Computed values

| Formula | Symmetry | System | Functional | Remark | Phonon frequency (below which 50% of the heat is carried) [THz] | Phonon mean free path (below which 50% of the heat is carried) [nm] |
|---|---|---|---|---|---|---|
| zinc-blende aluminium arsenide | F-43m | P substitutional on As, neutral defects, 1 × 10²⁰ cm⁻³, 300 K, RTA | PBEsol (partly with r2SCAN force constants) + T-matrix and Boltzmann transport | the same calculation in r2SCAN missed its lab check | 1.7 | 420 |